DFT results

1. EuAl (Pmmn, #59): r²SCAN logarithmic volume derivative of the magnetic moment 0.04, bulk modulus (K) 38.5 GPa